DFT-r2SCAN run on tetragonal B4C2SeS in I-4, #82 finished: calculated band gap = 1.3 eV